DFT results

Within GFN1-xTB (tight binding), monoclinic ordered Ge0.5Si2.5N4 [Pm, monoclinic] (+2.4% uniaxial strain along [001], other dimensions held) is found to have an E_strain of 6.217 meV atom⁻¹ and a σ_uniaxial (tensile > 0) of 7.065 GPa.